DFT results

Q: What does LAK on r2SCAN geometries give for β-Ga2O3 (C2/m) with Se on 4.17% of the Ga sites (1.6×10²¹ cm⁻³) (periodic array of neutral dopants, site beside 4 O, at the undoped r2SCAN lattice, site symmetry m, no spin-orbit coupling) (remark: not checked against measurements; another form is close in energy, and other methods may prefer it)?
A: The Se-projected weight of the conduction-band edge is 2.0 % and the energy of the minority-spin conduction band edge relative to the majority-spin edge is 0.020 eV.